Computed values

Q: What does MACE-MPA-0 (machine-learned potential) give for tetragonal PdLaGe2Si in I4mm, No. 107 (+1% biaxial strain in the (100) plane)?
A: The volume is 20.2 Å³ per atom.

Q: What does GGA-PBEsol give for YScAlN3 in P3m1 (-1% uniaxial strain along [0001])?
A: The mean transverse strain is 0.202 %.

Q: What does HSEsol give for cubic Pb3CdSe4 in Pm-3m, No. 221?
A: The bulk modulus is 59 GPa.

Task: estimate the PBEsol on HSE06 bands + SOC result for tetragonal InScN2 in P4/nmm, No. 129 (+0.75% biaxial strain in the (001) plane) (remark: doubtful).
Answer: electron mobility at 300 K (mean over directions) 200.1 cm²/(V s), electron mobility at 300 K (in the strained plane, on average) 300.2 cm²/(V s), hole mobility at 300 K (mean over directions) 87.49 cm²/(V s) and hole mobility at 300 K (in the strained plane, on average) 112.6 cm²/(V s)

Task: estimate the EAM (force field) result for tetragonal CuPt2W in P4/mmm, No. 123.
Answer: shear modulus (Hill average) 47.90 GPa, Young's modulus (Hill average) 132.4 GPa, elastic constant C11 291.2 GPa, elastic constant C12 104.3 GPa, elastic constant C13 170.7 GPa and elastic constant C33 216.4 GPa

Task: estimate the r²SCAN result for triclinic Cd3ZnHg2Se6 in P1, No. 1.
Answer: calculated band gap 0.50 eV

Q: What does r²SCAN+D3(BJ) give for trigonal TaHf2Se4Te2 in P3m1, No. 156 (+1% uniaxial strain along [1-100])?
A: The volume is 26.0 Å³ per atom.

Q: What does LDA give for tetragonal AgSr2O4 in I4/mmm, No. 139?
A: The elastic constant C33 is 274.0 GPa, the elastic constant C44 is 52.96 GPa, the Poisson's ratio (Hill average) is 0.281, the longitudinal speed of sound in a polycrystal is 5.995 km/s, the transverse speed of sound in a polycrystal is 3.311 km/s and the elastic Debye temperature is 456.1 K.

Q: What does HSE give for cubic AgLaMg2 in F-43m, No. 216?
A: The elastic constant C44 is 23.94 GPa, the Poisson's ratio (Hill average) is 0.312, the longitudinal speed of sound in a polycrystal is 3.831 km/s, the transverse speed of sound in a polycrystal is 2.004 km/s and the elastic Debye temperature is 229.1 K.

Task: estimate the r²SCAN+D3(BJ) result for triclinic PtS2Cl6 in P-1, No. 2 (at 6 GPa).
Answer: volume 20.5 Å³ per atom

Task: estimate the LDA result for orthorhombic In4P3Sb in Amm2, No. 38.
Answer: volume 27.0 Å³ per atom

Q: What does r²SCAN give for orthorhombic AgCd3Nb6 in Amm2, No. 38?
A: The density is 8.867 g/cm³, the mean distance to the nearest neighbour is 2.836 Å, the lattice constant a is 4.791 Å, the lattice constant b is 4.788 Å, the lattice constant c is 16.37 Å and the mean distance from Nb to its 8 nearest neighbours is 2.854 Å.

Task: estimate the PET-MAD-S 1.6 (machine-learned potential) result for tetragonal Al2Se5 in I4/m, No. 87 (+1% biaxial strain in the (001) plane).
Answer: energy relative to the unstrained cell 0.620 meV/atom and mean in-plane stress, positive in tension 0.383 GPa

Task: estimate the SOGGA result for rhombohedral SnInO2 in R-3m, No. 166.
Answer: volume 15.6 Å³ per atom

Q: What does r²SCAN0 give for cubic InAuTi in F-43m, No. 216?
A: The calculated band gap is 1.50 eV.

Task: estimate the GGA-PBEsol result for tetragonal Al2Pt4TiSc in P4/mmm, No. 123.
Answer: lowest optical phonon at the zone centre (negative if imaginary) -53.60 cm⁻¹

Q: What does GGA-PBEsol give for tetragonal CoLaBaO4 in I4mm, No. 107?
A: The formation energy is -2.41 eV per atom.

Task: estimate the r²SCAN result for rhombohedral B7NAs6 in R3, No. 146.
Answer: calculated band gap 1.79 eV

Q: What does LDA give for tetragonal Sc3AgAs2Se2 in P-4m2, No. 115?
A: The mean electron effective mass is 1.26 electron masses.

Q: What does MVS give for tetragonal InLuN2 in I41/amd, No. 141?
A: The mean electron effective mass is 0.18 electron masses.

Q: What does r²SCAN give for Ti3SnC in Pm-3m?
A: The density is 6.020 g/cm³, the mean distance to the nearest neighbour is 2.290 Å, the lattice constant a is 4.230 Å and the mean distance from the Sn site to its 12 nearest neighbours is 2.991 Å.

Q: What does optPBE-vdW give for trigonal Mg2SrH6 in P-31m, No. 162 (-1.5% biaxial strain in the (11-20) plane)?
A: The energy relative to the unstrained cell is 1.469 meV/atom and the mean in-plane stress, positive in tension is -1.063 GPa.

Q: What does WC give for cubic Al2Mg6N in Fm-3m, No. 225?
A: The density of states within about 0.2 eV of the Fermi level is 0.442 states/eV per atom.

Task: estimate the r²SCAN result for tetragonal GaHg2AgSe4 in I-42m, No. 121.
Answer: formation energy -0.40 eV per atom